Calculated properties

isolated neutral Mg–Si atom pair, state: lowest found, energy reference: free atoms / scalar-relativistic LDA (remark: not checked against measurements) / interaction energy (0.8 Å apart): 102.1 eV / interaction energy (0.9 Å apart): 65.75 eV / interaction energy (1 Å apart): 44.44 eV / interaction energy (1.1 Å apart): 31.23 eV / interaction energy (1.2 Å apart): 22.54 eV / interaction energy (1.3 Å apart): 16.45 eV